DFT results

Compound, Symmetry, Functional, High-frequency dielectric constant ε_∞ (r2SCAN)
BiTaO4, I41/amd, DFT-r2SCAN, 4.62
Cu₂GeSeS₂, Cc, DFT-r2SCAN, 12.50
Al₂SeS₂, I4₁md, DFT-r2SCAN, 4.41
Mg4Te3Se, Pmm2, DFT-r2SCAN, 4.84
Ag2MgSiSe3S, Pc, DFT-r2SCAN, 5.78
Ag₄TeSe₂, P1, DFT-r2SCAN, 14.33
Al₄SbAs₃, P4̄3m, DFT-r2SCAN, 8.80
PrLuO₃, Pnma, DFT-r2SCAN, 4.32
Sr₄Cu₂O₇, P2₁/c, DFT-r2SCAN, 6.64
Sc₂O₂Se, P3̄m1, DFT-r2SCAN, 6.49
ScAlO₃, R3̄, DFT-r2SCAN, 3.84
calcite-type AlBO3, R-3c, DFT-r2SCAN, 3.04